Calculated properties

At the PBE0-D3(BJ)//ωB97X-D3(BJ) level, the gas-phase dissociation Fe(CO)4(NCMe) → Fe(CO)3(NCMe) + CO (NCMe: acetonitrile) (remark: not checked against measurements; the double hybrid and the other functionals disagree) shows a bond dissociation energy at 0 K of 1.13 eV.